1. rhombohedral TiAl2BaO6 (No. 148): PBE bulk modulus B0 109 GPa
2. orthorhombic ordered Ga0.5Al0.5As0.5P0.5 (No. 24): LDA bulk modulus B0 83 GPa
3. rocksalt tantalum carbide: PBE bulk modulus B0 328 GPa; vs experiment: bulk modulus = 283 GPa (rock salt, single crystal, from measured single-crystal elastic constants)
4. monoclinic ordered Ta0.6Nb0.4 (No. 12): MACE-MPA-0 (machine-learned potential) bulk modulus B0 182 GPa
5. Hf2ZrCN (R3m): SevenNet-0 (machine-learned potential) bulk modulus B0 179 GPa
6. rhombohedral ordered YSc0.5Al0.5N2 (No. 166): PBE bulk modulus B0 179 GPa
7. rhombohedral Zr5CN4 (No. 166): MACE-MPA-0 (machine-learned potential) bulk modulus B0 256 GPa
8. hexagonal WCr3Ta4N8 (No. 187): PET-OMat-S (machine-learned potential) bulk modulus B0 274 GPa
9. orthorhombic Pb2Si2Ge3C (No. 42): MACE-MPA-0 (machine-learned potential) bulk modulus B0 51 GPa
10. Ga3AlIn2N6 (P31m): SevenNet-l3i5 (machine-learned potential) bulk modulus B0 156 GPa
11. cubic SnHfZn4O8 (No. 216): MACE-MPA-0 (machine-learned potential) bulk modulus B0 144 GPa
12. orthorhombic MoW2Si6 (No. 21): MACE-MPA-0 (machine-learned potential) bulk modulus B0 303 GPa
13. tetragonal ordered Sn0.25Si0.25Ge0.5 (No. 115): PET-OMat-S (machine-learned potential) bulk modulus B0 55 GPa
14. rhombohedral ordered Sr0.25Ca0.75O (No. 166): SevenNet-l3i5 (machine-learned potential) bulk modulus B0 96 GPa
15. rhombohedral MgCa2P2O8 (No. 166): PBEsol bulk modulus B0 121 GPa
16. orthorhombic SnMnCu2 (No. 63): MACE-MPA-0 (machine-learned potential) bulk modulus B0 91 GPa
17. cubic WSBr (No. 216): PET-OMat-S (machine-learned potential) bulk modulus B0 48 GPa
18. TiSiO4 (Cmmm): PBE bulk modulus B0 235 GPa
19. tetragonal ordered Hf0.5Zr0.5Ge0.5Si0.5O4 (No. 82): PBEsol bulk modulus B0 240 GPa
20. In2Ga4PSb5 (Pm): SevenNet-l3i5 (machine-learned potential) bulk modulus B0 37 GPa
21. Sc3Al2N5 (Immm): PBE bulk modulus B0 213 GPa
22. cubic TiLi3NaSe4 (No. 215): MACE-MPA-0 (machine-learned potential) bulk modulus B0 24 GPa
23. rhombohedral ZrHfCO (No. 160): MACE-MPA-0 (machine-learned potential) bulk modulus B0 216 GPa
24. trigonal In3PSb2 (No. 156): SevenNet-l3i5 (machine-learned potential) bulk modulus B0 42 GPa
25. orthorhombic Sn2Ag2CuCo3 (No. 25): PET-OMat-S (machine-learned potential) bulk modulus B0 110 GPa
26. antifluorite potassium sulfide: r²SCAN bulk modulus B0 20 GPa
27. rhombohedral GaLu3O6 (No. 148): r²SCAN bulk modulus B0 173 GPa
28. rhombohedral zinc germanium nitride (No. 160): PBEsol bulk modulus B0 164 GPa
29. monoclinic Ta2AgLiTe6 (No. 12): PBEsol bulk modulus B0 54 GPa
30. Al3InGaP3As2 (Pm): MACE-MPA-0 (machine-learned potential) bulk modulus B0 82 GPa
31. tetragonal Al2PtCo (No. 123): PBE bulk modulus B0 179 GPa
32. orthorhombic ordered Hf0.8Zr0.2C (No. 71): PET-MAD-S 1.6 (machine-learned potential) bulk modulus B0 215 GPa